We ran RPBE on r2SCAN geometries on vacancy-mediated tantalum diffusion in rhodium aluminide in Pm-3m, cubic (replacing rhodium, with a rhodium-site vacancy as its partner) (remark: the same calculation in r2SCAN missed its lab check; an upper bound) and found that its activation energy of diffusion at a fixed vacancy concentration is 3.11 eV.